Simulation summary

- β-Si3N4 (P63/m), Mg on Si's site next to O on N's site, in its lowest form at each charge: hybrid DFT (HSE06) (remark: the supercell may bias an open shell's anisotropy; not checked against measurements) slope of the formation energy with tensile biaxial strain in the (001) plane (charge +1, Fermi level at the valence band top) -240 meV/%, slope of the formation energy with tensile strain under uniaxial stress along [100] (charge +1, Fermi level at the valence band top, minimum over orientations) -124 meV/%, slope of the formation energy with tensile strain under uniaxial stress along [100] (charge +1, Fermi level at the valence band top, maximum over orientations) -41 meV/%
- alpha-quartz SiO2 (P3221), interstitial C, in its lowest form at each charge: DFT (r2SCAN) (remark: the supercell may bias an open shell's anisotropy; not checked against measurements) slope of the formation energy with tensile biaxial strain in the (001) plane (charge -1, Fermi level at the valence band top) -61 meV/%, slope of the formation energy with tensile strain under uniaxial stress along [100] (charge -1, Fermi level at the valence band top, minimum over orientations) -54 meV/%, slope of the formation energy with tensile strain under uniaxial stress along [100] (charge -1, Fermi level at the valence band top, maximum over orientations) 6 meV/%
- MgO (Fm-3m), B on Mg's site next to F on O's site, in its lowest form at each charge: DFT (r2SCAN) (remark: the supercell may bias an open shell's anisotropy; not checked against measurements) slope of the formation energy with tensile biaxial strain in the (001) plane (charge +1, Fermi level at the valence band top, minimum over orientations) -72 meV/%, slope of the formation energy with tensile biaxial strain in the (001) plane (charge +1, Fermi level at the valence band top, maximum over orientations) -27 meV/%, slope of the formation energy with tensile strain under uniaxial stress along [110] (charge +1, Fermi level at the valence band top, minimum over orientations) -66 meV/%, slope of the formation energy with tensile strain under uniaxial stress along [110] (charge +1, Fermi level at the valence band top, maximum over orientations) 15 meV/%
- α-Al$_2$O$_3$ (R$\bar{3}$c, #167), vacancy–vacancy defect pair (v$_\text{O}$–v$_\text{O}$), charge-state-specific ground-state geometry: hybrid DFT (HSE06) (remark: the supercell may bias an open shell's anisotropy; not checked against measurements) slope of the formation energy with tensile biaxial strain in the (001) plane (charge +1, Fermi level at the valence band top) 95 meV/%, slope of the formation energy with tensile strain under uniaxial stress along [100] (charge +1, Fermi level at the valence band top, minimum over orientations) 22 meV/%, slope of the formation energy with tensile strain under uniaxial stress along [100] (charge +1, Fermi level at the valence band top, maximum over orientations) 53 meV/%